Within rev-vdW-DF2, the band of the O-H stretch of OH bonded to Si (one mode per cell) at the reacting site after the step O-H* + SiH2I2 → O-SiH2I* + HI on α-cristobalite SiO2(101) with 4.9 single silanols per nm² (1.6 nm² cell) (remark: not checked against measurements; the product may have lower forms) is found to have an out-of-plane IR intensity per cell of 33 km/mol.